First-principles data

Q: What does LDA give for a PdCo(0001) slab (R-3m, #166) (8.4 Å slab)?
A: The work function Φ is 5.29 eV.

Q: What does r2SCAN+SOC give for a WTa2(001) slab (I4/mmm, #139) (9.8 Å slab)?
A: The work function Φ is 3.94 eV.